Simulation summary

Within r²SCAN+rVV10, C17H8AgF3N2O3S (P-1, #2) is found to have a calculated E_g^dir of 2.63 eV.
BaSrIn4 (P-6m2) was studied in r²SCAN, where its CIE 1976 lightness equals 84, its CIE a* equals 0.00, its b* (CIELAB color) equals 4 and its C* (CIELAB color) equals 4.
Ga2Sr2Ge (C2/m, #12) was studied in r²SCAN, where its interband imaginary permittivity ε″ at 0.5 eV equals 20, its interband imaginary permittivity ε″ at 0.75 eV equals 23, its interband imaginary permittivity ε″ at 1 eV equals 14, its interband imaginary permittivity ε″ at 1.25 eV equals 17, its interband imaginary permittivity ε″ at 1.5 eV equals 16 and its interband imaginary permittivity ε″ at 2 eV equals 16.
Li4SiO4 (Cmcm) was studied in r²SCAN, where its bulk modulus B_0 equals 98 GPa.
Within r²SCAN, Ni6La12Te (Im-3, #204) is found to have a per-atom electron population of the occupied La(5d) states of 2.3, a centroid of the occupied La 5d PDOS (E_F = 0) of -1.60 eV, a per-atom electron population of the occupied La(4f) states of 0.2, a centroid of the occupied La 4f PDOS (E_F = 0) of -1.49 eV, a per-atom electron population of the occupied Ni(3d) states of 8.8 and a centroid of the occupied Ni 3d PDOS (E_F = 0) of -2.14 eV.
In the lab, CaAl2Si2O8 (amorphous) shows a density of 2.7 g/cm³ (anorthite-composition glass, specific gravity). CaAl2Si2O8 (CAS2) (P-1, #2) was studied in r²SCAN, where its hull distance equals 19 meV per atom, its atomization energy per atom equals 6.41 eV per atom and its density ρ equals 2.71 g/cc.
Within r²SCAN, TcMgSr2O6 (Fm-3m, #225) is found to have a μ_0M of 0.096 T and a degree of spin polarisation at the Fermi energy of 100 %.
ScAg2Zn9 (R-3m) was studied in r²SCAN, where its wavelength of the reflectance dip equals 550 nm and its R at the reflectance dip equals 58 %.
Within r²SCAN, Ni14CoTa (Amm2, #38) is found to have a Ni–Ni nearest-neighbor distance of 2.46 Å, a closest Co–Ni contact distance of 2.47 Å and a closest Ta–Ni contact distance of 2.49 Å.
Pd4Y3As4 (Immm, #71) was studied in r²SCAN, where its per-atom electron population of the occupied As(4p) states equals 3.7 and its centroid of the occupied As 4p PDOS (E_F = 0) equals -3.94 eV.
Within r²SCAN, Ag2NiVS4 (P-42m) is found to have a largest local spin moment inside an integration sphere of 0.77 Bohr magnetons.
AgCs2Sb (Cmcm, #63) was studied in r²SCAN+rVV10 shifted to the HSE06 gap, where its calculated offset of the absorption onset above the band gap equals 0.22 eV, its direct optical absorption onset E_onset at 10 μm⁻¹ equals 2.24 eV, its linear absorption coefficient (direct transitions, 589 nm) equals 3.1 per μm and its photovoltaic efficiency limit of a 0.5 μm film from direct optical transitions equals 22.7 %.
Within r²SCAN, Ca6SeS5 (C2/m, #12) is found to have a bulk modulus B_0 of 60 GPa.
Within r²SCAN, MgBF5 (C2/c, #15) is found to have a mean net atomic charge of Mg from Bader analysis of 1.81 e, a mean net atomic charge of B from Bader analysis of 2.53 e and a mean net atomic charge of F from Bader analysis of -0.87 e.
Within r²SCAN, Co21Al2B6 (Fm-3m) is found to have a mean atoms-in-molecules (AIM) basin volume for Co of 10.7 Å3, a mean atoms-in-molecules (AIM) basin volume for Al of 5.6 Å3 and a mean atoms-in-molecules (AIM) basin volume for B of 7.3 Å3.
Within r²SCAN, Au2Ba5Sb (I4/mcm, #140) is found to have an elastic stiffness C11 of 38.7 GPa, an elastic stiffness C12 of 23.7 GPa, an elastic stiffness C13 of 17.1 GPa, an elastic stiffness C33 of 32.4 GPa, an elastic stiffness C44 of 9.3 GPa and an elastic stiffness C66 of 9.0 GPa.